Computed values

Within CCSD(T)//ωB97X-D3(BJ), the ligand redistribution TaI5(g) + Al(C2H5)3(g) → Ta(C2H5)I4(g) + Al(C2H5)2I(g) (remark: not checked against measurements) is found to have a ΔrH(298 K) of -53.1 kJ mol⁻¹. Within PBE0-D3(BJ)/SMD//B3LYP-D4 with 12 explicit outer waters, the aqueous half-reaction [Cu(H3SiO4)(H2O)5]⁺ + e⁻ ⇌ [Cu(H3SiO4)(H2O)] + 4 H2O (ligand, in any protonation state: silicate) (remark: the method's mean absolute error on like measurements is 0.19 V) is found to have a standard potential E° vs. SHE of 0.26 V. gaseous SnH2Cl (name: chlorodihydridotin) was studied in ωB97M-V//ωB97X-D3(BJ) (remark: not checked against measurements), where its vertical ionization potential equals 8.76 eV, its IE_ad equals 7.82 eV, its VEA equals 1.86 eV, its AEA equals 2.54 eV and its vertical detachment energy of the anion equals 3.03 eV. Within r2SCAN meta-GGA, interstitial oxygen near the Si4O5N2/Si(001) heterointerface (0.9 Å into the Si from interface 2, bonded to 2 Si at charge 0, Fermi level at the VBM of Si, against O2 molecules) (remark: one site in one model; not checked against measurements) is found to have a defect formation energy in charge state 0 of -4.47 eV. The etch step (*N)2(*NH)GeF + HCl(g) → (*N)2GeClF···*NH2 (HCl adding across the Ge-N back bond (to *NH); Ge in place of the reacting Si atom) on β-Si3N4(0001) with 6.0 NH2 and 6.0 NH per nm² (1.50 nm² cell) was studied in HSE06-D3(BJ)//r2SCAN+rVV10 with a CCSD(T) cluster correction (remark: not checked against measurements), where its energy of reaction (infinitely separated reactants to product) equals 0.18 eV. Within r2SCAN+rVV10, magnesium-doped HfO2, monoclinic P21/c polymorph, 3.12% cation-site substitution, 1.56% of O sites vacant as compensation (coherent with the (001) plane of the polar phase at 0% biaxial strain, in its own most stable orientation, one SQS supercell (Hf31MgO63)) is found to have a unit-cell angle β of 98.8 °, a unit-cell volume per cation site of 33.97 Å^3 and a (σxx + σyy)/2 with z along the plane normal, tensile positive of -0.9 GPa. Within r2SCAN meta-GGA, decohesion at a (111) layer of manganese atoms substituting for aluminum in Al (aluminium) (Fm-3m) (Mn in the uncleaved crystal, Mn areal density 3.63 nm⁻², i.e. 1 per 4 primitive 2D cells, uncharged cell, interlayer spacing 2.30 Å at the cut) is found to have a QTAIM atomic charge q(Mn) of -0.24 e, a minimum Mn-Al distance of 2.778 angstrom, a Mn site moment, m(Mn) of 3.34 μB and an elongation along the sheet normal of -0.06 angstrom. a two-atom system of uncharged Be and Mn in free space (lowest-lying state found, rV(r)/(Z_1Z_2) in atomic units) was studied in scalar-relativistic r2SCAN (remark: not checked against measurements), where its screening function at an interatomic distance of 1.4 Å equals 0.00318, its screening function at an interatomic distance of 1.5 Å equals 0.00223, its screening function at an interatomic distance of 1.6 Å equals 0.00152, its screening function at an interatomic distance of 1.8 Å equals 0.000613, its screening function at an interatomic distance of 2 Å equals -0.000273 and its screening function at an interatomic distance of 2.2 Å equals -0.000603. wurtzite GaN with Yb on 8.33% of the cation sites (stress-free, one quasi-random Ga44Yb4N48 cell) was studied in HSE06 hybrid DFT (remark: this method missed its lab check; 4f levels left out), where its calculated VBM–CBM gap (counting any defect levels) equals 3.19 eV. Within transition-state theory on HSE06-D3(BJ)//r2SCAN+rVV10 with a CCSD(T) cluster correction, the reaction Si2H6(g) → SiH3* + SiH3* (dissociative adsorption) at the two atoms of one dimer (bare Si and bare Si) on otherwise chlorine-terminated Si(001) 2x1 surface (2.36 nm² surface cell) (remark: r2SCAN+rVV10 missed its lab check on barriers) is found to have a base-10 logarithm of the rate constant (s⁻¹) at 800 °C, with the adsorbed state as the initial state of 9.7 and a base-10 logarithm of the rate constant (s⁻¹) at 1000 °C, with the adsorbed state as the initial state of 10.1. Within r2SCAN meta-GGA, the 9 O atoms (those within 4 Å of the defect) at an O vacancy (charge +2; the missing O was bonded to 2 Ga and 1 Zn; nearest metals Ga at 2.5 Å, Ga at 2.9 Å, Zn at 3.0 Å, Ga at 3.6 Å and In at 3.8 Å) in a-InGaZnO4 at a low density of 4.75 g/cm³ (remark: not checked against measurements; a learned potential made the glass; without the cell's charged background, about 0.2 eV higher per unit of positive charge) is found to have a mean O 1s binding energy shift in the initial-state approximation, relative to the same atoms without the defect of 0.54 eV. Within rev-vdW-DF2 on r2SCAN+rVV10 geometries, the reaction Si-Si + NH3 → Si-NH2 + H-Si of one molecule with one Si-Si bond in a-Si:H (10% H, H12Si108 cell) (at one 2.48 Å bond picked for a low transition state, with the attacked Si bonded to 1 H and 3 Si, and the leaving Si to 4 Si at angles of 101°, 118° and 126° to the bond) (remark: barely checked against measurements; a learned potential made the glass; other bonds change too; probably about 0.2 eV too low, to judge by coupled cluster on molecules; the highest of 2 saddles; includes the molecule's move from another atom, where it may react more easily) is found to have a reaction barrier measured from the molecule's most stable state beside the bond of 1.46 eV. gaseous Sn(O)H (name: hydridooxotin) was studied in r2SCAN-D4//ωB97X-D3(BJ) (remark: not checked against measurements), where its vertical ionization potential equals 9.55 eV, its IP_ad (cation rearranges during geometry optimization) equals 5.02 eV, its VEA equals 2.08 eV, its AEA equals 2.19 eV and its vertical detachment energy of the anion equals 2.19 eV. Within harmonic transition-state theory on r2SCAN+rVV10//rev-vdW-DF2, CH3N* dissociation into CH2N* and H* on the Si-terminated C49-TiSi2(021) surface (a < c < b) (remark: the same calculation in rev-vdW-DF2 missed its lab check on barriers) is found to have a log10(k1/s⁻¹), forward step, T = 200 °C of 4.0, a log10(k1/s⁻¹), forward step, T = 300 °C of 5.5, a log10(k1/s⁻¹), forward step, T = 400 °C of 6.6 and a log10 of the reverse reaction rate per site in s⁻¹ at unit coverages and 300 °C of 6.4. Within rev-vdW-DF2, solid Zn(C9H16NO2)2 (C9H16NO2 has SMILES COCCCN=C(C)C=C(C)[O-]) (molecular crystal, space group P2/c, 2 formula units per primitive cell) (remark: this method missed its lab check on differences between like compounds; this functional's sublimation energies depend on the pseudopotentials) is found to have a ΔE_sub (static, no vibrations) of 169.2 kJ mol⁻¹, a Δ_subH at 298 K of 164.9 kJ mol⁻¹, a ΔE (crystal → unrelaxed gas-phase molecules) of 183.9 kJ mol⁻¹ and an energy change on relaxing an isolated molecule from its crystal geometry of -14.7 kJ mol⁻¹. Within ωB97M-V//ωB97X-D3(BJ), the gas-phase DEA reaction IrO2F + e⁻ → IrO2 + F⁻ (remark: not checked against measurements) is found to have a minimum energy thermochemically required for the reaction at 0 K of 0.61 eV. hydrogen interstitial defect in amorphous In-Ga-Zn oxide of metal composition In:Ga:Zn = 3:1:2 was studied in HSE06 hybrid DFT (remark: a learned potential made the glass; not checked against measurements; some of its traps are shallow in r2SCAN, and may ionise in a larger cell), where its between-site standard deviation of EOH − E_hydride (charge state -1, OH adjacent to two trapped electrons) equals 0.44 eV. Within RPBE on r2SCAN+rVV10 geometries, a ferroelectric Pca2_1 Hf0.5Zr0.5O2(001) film sandwiched between Mo(110) electrodes under short-circuit conditions (film thickness 8 cation layers, ordered cations, bcc Mo constrained to the film's in-plane lattice, abrupt junctions, one domain, P vs. cubic fluorite, top interface fully Y-substituted in its last cation plane and deficient by 1/2 O per cation of that plane, P towards the substituted interface) (remark: not checked against measurements) is found to have a normal component of the electric field within the film (negative if directed against the polarisation) of -3.1 MV/cm. Within r2SCAN+rVV10 with HSE06 band edges, C on Cd's site in wurtzite CdS (P63mc) (with the pure elements as reservoirs) (remark: not checked against measurements) is found to have a defect formation energy E^f for a mid-gap Fermi level of 5.59 eV and a stable charge state q at midgap EF of 1 e. Within rev-vdW-DF2, phenol adsorbed on bare TiN(100) (associative (non-dissociative) adsorption at 0.86 nm⁻²) is found to have a shortest O-Ti bond length between adsorbate and surface of 2.43 angstrom. Within PBEsol Born charges, the cell's unreacted C-H bonds (36, held in place) around the step SiH2(g) + H* → SiH3* (at a surface Si atom at a step's edge; with very narrow terraces) on H-covered 4H-SiC(000-1) with bilayer steps (2.6 nm² cell) (remark: not checked against measurements; the product may have lower forms; rough, from few k-points) is found to have a post-reaction IR intensity summed over their stretching modes, with the field perpendicular to the surface of 13 km/mol. Within r2SCAN+rVV10, B-substituted Al0.75Sc0.25N in the layered hexagonal phase, kept flat, with B at 8.33% cation-site occupancy (epitaxially strained to the (0001) plane of the wurtzite phase at -1% biaxial strain, single Al32Sc12B4N48 SQS) (remark: not checked against measurements) is found to have a film energy relative to the wurtzite-type film of 247.5 meV per formula unit. one Ti atom on free-standing monolayer 1H-MoSe2 with two neighbouring empty Se columns was studied in r2SCAN+rVV10 (remark: this method missed its lab check), where its binding strength at the deepest site, measured from the isolated atom (positive if bound) equals 5.48 eV, its energy at the penetration transition state, referenced to the free atom equals -4.59 eV, its lowest-energy-site energy with respect to bulk titanium equals -0.61 eV, its relative energy of the pass-through transition state (zero: Ti atom in its bulk) equals 0.28 eV, its energy at the most stable site relative to an adatom on the pristine sheet equals -3.50 eV and its transition-state energy for passing through the sheet, relative to an adatom on the pristine sheet equals -2.61 eV. An O atom (neighbours Ga at 1.78 Å (which has 4 O), Ga at 1.85 Å (4 O), In at 2.16 Å (6 O); 2.92 Å from the defect) at an O vacancy (charge +2; the missing O was bonded to 1 In and 2 Ga; nearest metals Ga at 2.6 Å, In at 2.7 Å, Ga at 2.8 Å, Zn at 3.3 Å and Ga at 3.3 Å) in amorphous In-Ga-Zn-O (In:Ga:Zn = 2:1:2) was studied in r2SCAN meta-GGA (remark: such values missed their lab check; a learned potential made the glass), where its ¹⁷O quadrupole coupling constant (C_Q) equals -4.23 MHz and its quadrupolar asymmetry equals 0.52. the gas-phase reaction [Cd(OMe)2]2 → 2 Cd(OMe)2 was studied in ωB97M-V//PBE0-D3(BJ) (remark: not checked against measurements), where its dissociation enthalpy (T = 298 K) equals 156.0 kJ mol⁻¹, its ΔG_rxn at 298 K and 1 bar equals 109 kJ mol⁻¹, its ΔG_rxn at 500 K and 1 bar equals 72 kJ mol⁻¹ and its ΔG_rxn at 700 K and 1 bar equals 37 kJ mol⁻¹. Within r2SCAN-D4//ωB97X-D3(BJ), the gas-phase ion-pair formation e⁻ + MoF5Cl → MoF5⁺ + Cl⁻ + e⁻ (remark: not checked against measurements) is found to have a minimum energy thermochemically required for the reaction at 0 K of 8.63 eV. Within one-shot HSE06 on r2SCAN+rVV10 orbitals and geometries, a (111)-cut slab of cubic ZrO2 (P-43m) with 5 cationic layers and vacuum on both sides (at +3% biaxial strain, bare, held to its symmetry) (remark: not checked against measurements; keeps its phase only while its symmetry is held) is found to have an E_surf (mean of both faces, relative to the equally strained crystal) of 1.31 J/m^2 and an energy with respect to strain-free monoclinic bulk (P21/c) of 574.0 meV per cation. the gas-phase dissociative ionization e⁻ + SiH3CH2SiH2Me → SiH3CH2SiHCH3 + H⁺ + 2 e⁻ (parent molecule: 1,3-disilabutane) was studied in r2SCAN-D4//ωB97X-D3(BJ) (remark: not checked against measurements), where its minimum energy thermochemically required for the reaction at 0 K equals 17.34 eV. A nitrogen vacancy defect in GaN (gallium mononitride) (charge +2, spin 1/2, about C3v symmetry, nucleus: Ga with 3 N at 1.88 Å, 3.58 Å from the atom with the most spin) was studied in r2SCAN on HSE06 geometries (remark: this charge is never the stable one; rough, as it's sensitive to the k-mesh; the isotropic part lacks core polarization; in a test radical the isotropic part was over 25% off the all-electron value), where its isotropic hyperfine parameter a(⁶⁹Ga) equals -8.77 MHz and its axial hyperfine coupling constant b of ⁶⁹Ga (with A∥ = a + 2b) equals 18.0 MHz. MoOBr3* dissociation to MoOBr2* + Br* on C/Mo(110) with 8.9 C atoms/nm² (surface cell area 1.12 nm²) was studied in r2SCAN+rVV10//rev-vdW-DF2 (remark: the same calculation in rev-vdW-DF2 missed its lab check on clean surfaces' barriers; the surface itself rearranges; an adsorbed state may be short-lived; the layer has a lower arrangement that the search missed; may include a further rebuilding of the surface), where its ETS − EIS, with the adsorbed reactant as initial state equals 0.01 eV. Within LC-ωPBE-D3(BJ)/SMD//B3LYP-D4 with no outer waters, the ligand substitution [Mn(H2O)6]²⁺ + C2H2N3⁻ ⇄ [Mn(C2H2N3)(H2O)5]⁺ + H2O in aqueous medium (ligand, in any protonation state: 1,2,4-triazole) (remark: the same calculation in ωB97M-V/SMD missed its lab check; the method's mean absolute error on like measurements is 8.8 log units) is found to have a log K for binding at 25 °C of 9.0. the gas-phase dissociation RuI2⁻ → RuI + I⁻ was studied in ωB97M-V//ωB97X-D3(BJ) (remark: not checked against measurements), where its dissociation energy D_0 equals 2.69 eV.